formula, symmetry, theory, atomic volume [Å³/atom]
CdRh2In, "Fm-3m, #225", r2SCAN, 16